Ca4PdO6 (space group R-3c, #167) was studied in SevenNet-l3i5+D3(BJ) (machine-learned potential), where its formation energy equals -2.4 eV/atom.

Cu2NiSn (space group P4/mmm, #123) (-1.5% uniaxial strain parallel to [110]) was studied in WC, where its DOS within ~0.2 eV of EF equals 0.430 states/eV per atom, its mean Fermi speed equals 7.204 10⁵ m/s, its strain energy equals 1.706 meV/atom and its axial stress under uniaxial loading (tensile positive) equals -2.879 GPa.

Ti3W3Al2C4 (space group P3m1, #156) (+1.6% uniaxial strain parallel to [0001]) was studied in DFT-PBEsol, where its atomic volume equals 12 Å³ per atom.

Within DFT-PBEsol, Cs3RbBr4 (space group Im-3m, #229) (remark: without LO-TO splitting) is found to have a highest-frequency Γ mode without LO–TO splitting of 87 cm^-1.

Within r²SCAN+rVV10, Nb2AlSn3 (space group Fdd2, #43) is found to have a DOS within ~0.4 eV of EF of 0.465 states/eV per atom.

Within PET-OMAD-S (machine-learned potential), InCu2Sb (space group P4/mmm, #123) (remark: without LO-TO splitting) is found to have a highest-frequency Γ mode without LO–TO splitting of 178 cm^-1.

Within DD-PBE0, Hf5SnN8 (space group F-43m, #216) is found to have a calculated minimum direct energy gap of 1.880 eV.

Hf5AlC2 (space group P-6m2, #187) was studied in rSCAN, where its DOS within ~0.2 eV of EF equals 0.354 states/eV per atom.